- Ca6AgGa5 [Cmmm], (010) surface, 15.3 Å film: HSE06 (remark: doubtful: the cells may differ in a second way, such as a distortion that only some of them made, so their differences needn't come from the stated change) DOS within ~0.2 eV of EF 0.370 states/eV per atom
- ScNi2AsO6 [R3], Cd substituting for Sc, 1 in 4: PBEsol+U net spin magnetisation per cell 1 μ_B, largest atomic spin magnetic moment 1.720 μ_B
- Cu2In3Ga [P-4m2], Sn_In center (site 2 of 3), on 1 of 12 sublattice sites: HSE06 DOS within ~0.4 eV of EF 0.278 states/eV per atom
- Cu2SnTe3 [Imm2]: LDA DOS within ~0.4 eV of EF 0.241 states/eV per atom
- Pd4Au3In2 [C2/m], (100) surface plane, 8.3 Å thick film: PBEsol surface energy γ 1.4 J/m2
- elpasolite K2NaCrF6, (110) surface plane, 11.7 Å thick film: HISS largest atomic spin magnetic moment 2.583 μ_B
- In2SiS3 [P-1]: rVV10 harmonic average of the effective mass of holes over crystal directions 0.553 m0, G_VRH 7.19 GPa, Hill Young's modulus EH 19.24 GPa, isotropic Poisson ratio (VRH) 0.338
- MgHfO3 [R-3]: HSE06 E_f -3.2 eV atom⁻¹